Calculated properties

| Formula | Symmetry | Case | Theory | E_f [eV] |
|---|---|---|---|---|
| Ni6BSi2 | P31m, No. 157 | neutral V_Ni defect (12-fold site), 27-atom cell, μi = μi(pure element) | GGA-PBEsol | 1.66 |